Simulation summary

We ran r2SCAN on r2SCAN+rVV10 geometries on an O atom (in CO2; bonded to C; accepting 2 H bonds from N) of reacted CO2 (turned into CH2NO2 (with NH2 from the slab, on Si)) on amorphous Si₃N₄ with areal densities of 4.3 × 10¹⁴ NH₂/cm² and 4.3 × 10¹⁴ NH/cm² (adsorbate coverage of 0.86 per nm²) (remark: one small patch, and a learned potential made the glass; the surface is metastable, as it has a lower form; other products may be lower) and found that its ground-state Bader charge of O is -1.23 e, its net Bader charge of the core-ionized oxygen atom, core-hole charge included is -0.68 e and its increase in the adsorbate's Bader electron population with the core hole (an overestimate of the charge transfer) is 0.35. We ran r²SCAN on the Pt(Ga) defect in InGaZnO₄ (indium gallium zinc oxide) (P2/m) (Ga and Zn ordered in rows, charge +1, atom: O with 1 Pt at 1.97 Å, 2 Zn at 2.03 to 2.06 Å and 1 Ga at 2.19 Å, 2.0 Å from the defect) and found that its ground-state Bader charge of O is -1.00 e. When the (Hᵢ–V(Zr)) defect complex in ordered Hf₀.₅Zr₀.₅O₂ (Pc) (polar orthorhombic phase, alternating Hf/Zr (001) layers, charge state -3) is calculated with r²SCAN, the atoms-in-molecules (AIM) charge of one oxygen atom 3.1 Å from the defect's center is -1.32 e, the atoms-in-molecules (AIM) charge of one hafnium atom 3.2 Å from the defect's center is 2.65 e, the atoms-in-molecules (AIM) charge of one oxygen atom 3.3 Å from the defect's center is -1.32 e, the atoms-in-molecules (AIM) charge of one zirconium atom 3.3 Å from the defect's center is 2.66 e, the atoms-in-molecules (AIM) charge of one oxygen atom 3.4 Å from the defect's center is -1.33 e and the atoms-in-molecules (AIM) charge of one hafnium atom 3.4 Å from the defect's center is 2.65 e. When an O atom (in C12H15HfO; bonded to H and Hf, and to Hf of the surface; donating an H bond to O) of the adsorbed product of the step O-Hf(MeCp)2(OMe)* + H2O → O-Hf(MeCp)2(OH)* + MeOH (earlier: Hf(MeCp)2Me(OMe) binds at O-H and loses Me as CH4) on hydroxylated monoclinic HfO₂ (1̄11) facet with 2.3 terminal OH and 2.3 μ-OH groups per nm² (adsorbate coverage of 0.76 per nm²) is calculated with r2SCAN on r2SCAN+rVV10 geometries (remark: the product may have lower forms), the ground-state Bader charge of O is -1.33 e, the net Bader charge of the core-ionized oxygen atom, core-hole charge included is -0.88 e and the increase in the adsorbate's Bader electron population with the core hole (an overestimate of the charge transfer) is 0.21. We ran r²SCAN on the V(O) defect in bixbyite Sc₂O₃ (charge 0, atom: O with 4 Sc at 2.10 to 2.14 Å, 2.7 Å from the defect) (remark: leaves out electrons in basins with no nucleus) and found that its ground-state Bader charge of O is -1.40 e and its change in O Bader charge relative to the perfect crystal is -0.02 e. When a surface O atom (bonded to 3 Mo, and to Si of the adsorbate; 0.3 Å above the adsorbate-free surface's top heavy atom) beside reacted SiMe3(OEt) (split into C3H9Si (on O) and C2H5O (on Mo)) on Mo(110)-(2×1) with 0.5 ML of O in threefold hollow sites (adsorbate coverage of 0.89 per nm²) is calculated with r2SCAN on r2SCAN+rVV10 geometries (remark: other products may be lower), the ground-state Bader charge of O is -1.43 e and the net Bader charge of the core-ionized oxygen atom, core-hole charge included is -0.91 e. We ran r²SCAN on the (Hᵢ–Zn(Ga)) defect complex in beta-Ga₂O₃ (C2/m) (charge 0, on the Ga site with 4 O at 1.84 to 1.87 Å, atom: O with 1 H at 1.03 Å, 2 Ga at 1.90 to 2.03 Å and 1 Zn at 2.05 Å, 1.0 Å from the defect) and found that its ground-state Bader charge of O is -1.32 e and its change in O Bader charge relative to the perfect crystal is -0.02 e. We ran r²SCAN on an O atom (bonded to 1 Ta at 1.88 Å and 1 Hf at 2.04 Å with an angle of 109°; 1.8 Å into the amorphous HfO2 from the electrode's outer plane) in a stack of TaN(001)/amorphous HfO₂/TaN(001) with an excess of 4.8 O atoms nm⁻² (remark: one small model of the interface; the stack has a lower, rebuilt form) and found that its ground-state Bader charge of O is -1.22 e and its screening charge (electrons gained) on the core-hole atom in bands within roughly 1 eV of E_F is -0.02. We ran r²SCAN on interstitial C in α-Al2O3 (R-3c) (charge +2) (remark: metastable, as the same atoms form a lower defect) and found that its atoms-in-molecules (AIM) charge of one oxygen atom 3.9 Å from the defect's center is -1.67 e and its atoms-in-molecules (AIM) charge of one oxygen atom 4.1 Å from the defect's center is -1.67 e. We ran r²SCAN on O trapped at a vacancy in Zr (P63/mmc) (O next to 5 Zr) and found that its q_Bader(O) is -1.45 e and its QTAIM atomic basin volume of O is 11.8 Å3. We ran r2SCAN on r2SCAN+rVV10 geometries on an O atom (in C4H12HfO4; bonded to C and Hf; O-C 1.40 Å, O-Hf 1.95 Å) of reacted Hf(OMe)4 (inserted into a surface Ge-Si bond) on Si0.5Ge0.5(100)-(2×1), with one H on each dimer atom (coverage 0.82 per nm²) (remark: one random arrangement of the alloy; other products may be lower) and found that its ground-state Bader charge of O is -1.22 e, its net Bader charge of the core-ionized oxygen atom, core-hole charge included is -0.71 e and its increase in the adsorbate's Bader electron population with the core hole (an overestimate of the charge transfer) is 0.23. We ran r²SCAN on the Hᵢ defect in rhombohedral perovskite LaAlO₃ (net charge +1 e) and found that its atoms-in-molecules (AIM) charge of one oxygen atom 1.0 Å from the defect's center is -1.48 e, its atoms-in-molecules (AIM) charge of one oxygen atom 1.7 Å from the defect's center is -1.54 e, its atoms-in-molecules (AIM) charge of one aluminum atom 2.0 Å from the defect's center is 2.51 e, its atoms-in-molecules (AIM) charge of one oxygen atom 2.2 Å from the defect's center is -1.56 e, its atoms-in-molecules (AIM) charge of one aluminum atom 2.4 Å from the defect's center is 2.52 e and its average Bader charge of 2 La atoms 2.4 Å from the defect center is 2.13 e. When the Sc(Sn) defect in rutile SnO₂ (P4₂/mnm) (charge -1, atom: O with 2 Sn at 2.02 to 2.04 Å and 1 Sc at 2.10 Å, 2.1 Å from the defect) is calculated with r²SCAN, the ground-state Bader charge of O is -1.31 e and the change in O Bader charge relative to the perfect crystal is -0.02 e. We ran r2SCAN on r2SCAN+rVV10 geometries on a surface O atom (bonded to 2 Zr, and to Mo of the adsorbate; 0.9 Å below the adsorbate-free surface's top heavy atom) beside the adsorbed product of the step O-H* + MoO2Cl2 → O-MoO2Cl* + HCl on hydroxylated monoclinic ZrO₂ (001) facet with 7.5 μ-OH groups per nm² (adsorbate coverage of 0.93 per nm²) (remark: the product may have lower forms) and found that its ground-state Bader charge of O is -1.29 e and its net Bader charge of the core-ionized oxygen atom, core-hole charge included is -0.81 e. When O at a vacancy trap on the Ti sublattice of Ti₂AlC (titanium aluminum carbide) (P6₃/mmc) (O coordinated by 3 Ti, one Al displaced from its lattice site onto the Ti sublattice) is calculated with r²SCAN, the q_Bader(O) is -1.25 e and the QTAIM atomic basin volume of O is 13.8 Å3. When Oᵢ diffusion in TaN (tantalum nitride) (P6̄m2) (at the top of the highest barrier on the 3D diffusion pathway, 1 N and 3 Ta neighboring O) is calculated with r²SCAN, the q_Bader(O) is -1.04 e and the QTAIM atomic basin volume of O is 7.4 Å3. We ran r2SCAN on r2SCAN+rVV10 geometries on a surface O atom (bonded to H and Zn, and to In of the adsorbate; donating an H bond to O; 0.6 Å above the adsorbate-free surface's top heavy atom; one of 2 alike) beside reacted InMe3 (split into C2H6In (on O) and CH3 (on Zn)) on hydroxylated wurtzite ZnO(0001) (5.6 bridging OH/nm²) (adsorbate coverage of 0.92 per nm²) (remark: the slab has an unscreened polarization field; other products may be lower) and found that its ground-state Bader charge of O is -1.32 e and its net Bader charge of the core-ionized oxygen atom, core-hole charge included is -1.02 e. When a surface O atom (bonded to 3 In; 1.4 Å below the surface's top heavy atom; one of 3 alike) of fluorinated bixbyite In₂O₃(111) slab with 10.1 F atoms per nm² of surface is calculated with r2SCAN on r2SCAN+rVV10 geometries (remark: one of several forms of this termination), the ground-state Bader charge of O is -1.21 e, the net Bader charge of the core-ionized oxygen atom, core-hole charge included is -0.76 e and the full span of initial-state O 1s XPS shifts within the set of like atoms (highest − lowest) is 0.53 eV. We ran r²SCAN on the (V(N)–B(Si)) defect complex in sinoite (Si₂N₂O) (charge 0, atom: O with 1 B at 1.38 Å and 1 Si at 1.65 Å, 1.4 Å from the defect) and found that its ground-state Bader charge of O is -1.63 e and its change in O Bader charge relative to the perfect crystal is 0.01 e. We ran r2SCAN on r2SCAN+rVV10 geometries on an O atom (bonded to 2 H, and to Ir of the surface) of intact adsorbed H2O on p(2×2)-O/Ir(111) (0.25 ML, fcc hollow) (adsorbate coverage of 0.98 per nm²) and found that its ground-state Bader charge of O is -1.23 e, its net Bader charge of the core-ionized oxygen atom, core-hole charge included is -0.91 e and its increase in the adsorbate's Bader electron population with the core hole (an overestimate of the charge transfer) is 0.35. When an O atom (bonded to C; 4.1 Å above the adsorbate-free surface's top heavy atom) of intact adsorbed Mo(CO)6 on bare Si(100) p(2×2) surface with tilted dimers (adsorbate coverage of 0.85 per nm²) is calculated with r2SCAN on r2SCAN+rVV10 geometries (remark: at best metastable, as a reacted form is lower; less sure, as electrons probably drifted into a level that the hole pulls down), the net Bader charge of the core-ionized oxygen atom, core-hole charge included is -0.68 e and the increase in the adsorbate's Bader electron population with the core hole (an overestimate of the charge transfer) is 0.33. When an O atom (bonded to O of the surface; accepting 2 H bonds from O) of adsorbed atomic O on OH-terminated 4H-SiC(0001) (one OH per surface Si atom) (adsorbate coverage of 1.02 per nm²) is calculated with r2SCAN on r2SCAN+rVV10 geometries (remark: an idealized termination; at best metastable, as a reacted form is lower), the ground-state Bader charge of O is -0.51 e. We ran r²SCAN on the La(Sr) defect in tetragonal SrTiO₃ (net charge +1 e) and found that its average Bader charge of 3 O atoms 2.6 Å from the defect center is -1.31 e, its average Bader charge of 4 O atoms 2.7 Å from the defect center is -1.30 e, its average Bader charge of 3 O atoms 2.8 Å from the defect center is -1.30 e, its average Bader charge of 2 O atoms 2.9 Å from the defect center is -1.30 e, its average Bader charge of 3 Ti atoms 3.4 Å from the defect center is 2.29 e and its average Bader charge of 6 Sr atoms 3.9 Å from the defect center is 1.63 e. We ran r2SCAN on r2SCAN+rVV10 geometries on an O atom (bonded to C, and to Si of the surface) of intact adsorbed MeCHO on SiO₂ (amorphous, dried, strained and exposed Si, free OH: 1.4/nm²) (adsorbate coverage of 0.69 per nm²) (remark: one small patch, and a learned potential made the glass; the surface is metastable, as it has a lower form; at best metastable, as a reacted form is lower) and found that its ground-state Bader charge of O is -1.26 e. We ran r²SCAN on the Si(Hf) defect in zircon-type HfSiO₄ (charge -2, atom: O with 1 Si at 1.59 Å and 1 Hf at 2.06 Å, 2.6 Å from the defect) and found that its ground-state Bader charge of O is -1.47 e and its change in O Bader charge relative to the perfect crystal is 0.01 e. When an O atom (bonded to Mo, and to Ti of the surface) of intact adsorbed MoO2Cl2 on bare (101) surface of anatase TiO₂ (adsorbate coverage of 0.86 per nm²) is calculated with r2SCAN on r2SCAN+rVV10 geometries (remark: partly dissociated, with a bond stretched by over 18%), the ground-state Bader charge of O is -0.94 e, the net Bader charge of the core-ionized oxygen atom, core-hole charge included is -0.63 e and the increase in the adsorbate's Bader electron population with the core hole (an overestimate of the charge transfer) is 0.29. We ran r²SCAN on the (V(Ge)–F(O)) defect complex in rutile GeO₂ (P4₂/mnm) (net charge -3 e) and found that its atoms-in-molecules (AIM) charge of one oxygen atom 3.0 Å from the defect's center is -1.27 e, its atoms-in-molecules (AIM) charge of one germanium atom 3.2 Å from the defect's center is 2.55 e, its average Bader charge of 3 O atoms 3.5 Å from the defect center is -1.30 e, its atoms-in-molecules (AIM) charge of one germanium atom 3.5 Å from the defect's center is 2.58 e and its atoms-in-molecules (AIM) charge of one germanium atom 4.3 Å from the defect's center is 2.57 e. We ran r2SCAN on r2SCAN+rVV10 geometries on an O atom (in ClMoO2; bonded to Mo, and to Ti of the surface; one of 2 alike) of the adsorbed product of the step MoO2Cl2 → MoO2Cl* + Cl* on clean TiN(100) surface (adsorbate coverage of 0.86 per nm²) (remark: the product may have lower forms) and found that its ground-state Bader charge of O is -1.04 e, its net Bader charge of the core-ionized oxygen atom, core-hole charge included is -0.71 e, its increase in the adsorbate's Bader electron population with the core hole (an overestimate of the charge transfer) is 0.80 and its full span of initial-state O 1s XPS shifts within the set of like atoms (highest − lowest) is 0.21 eV. We ran r²SCAN on the V(O) defect in zircon (ZrSiO₄) (charge 0, atom: O with 1 Si at 1.65 Å and 2 Zr at 2.14 to 2.24 Å, 2.4 Å from the defect) (remark: the vacancy's electrons may be shared out unevenly) and found that its ground-state Bader charge of O is -1.49 e and its change in O Bader charge relative to the perfect crystal is -0.01 e. When an O atom (bonded to Cr; one of 2 alike) of gaseous dichlorodioxochromium (CrO2Cl2) (isolated molecule) is calculated with r2SCAN on r2SCAN+rVV10 geometries, the ground-state Bader charge of O is -0.58 e and the net Bader charge of the core-ionized oxygen atom, core-hole charge included is -0.39 e. We ran r2SCAN on r2SCAN+rVV10 geometries on an O atom (bonded to H and C, and to Ti of the surface) of intact adsorbed HCOOH on bare C54-TiSi2(001) (coverage 0.64 per nm²) (remark: the thin slab distorts; the surface is metastable, as it has a lower form) and found that its ground-state Bader charge of O is -1.20 e, its net Bader charge of the core-ionized oxygen atom, core-hole charge included is -0.78 e and its increase in the adsorbate's Bader electron population with the core hole (an overestimate of the charge transfer) is 0.49. When an O atom (bonded to 1 W at 1.97 Å and 2 Hf at 2.02 to 2.07 Å; 2.0 Å into the monoclinic HfO2(010) from the electrode's outer plane) in a stack of monoclinic HfO2(010) between W(110) electrodes is calculated with r²SCAN (remark: one small model of the interface), the ground-state Bader charge of O is -1.28 e and the screening charge (electrons gained) on the core-hole atom in bands within roughly 1 eV of E_F is -0.03.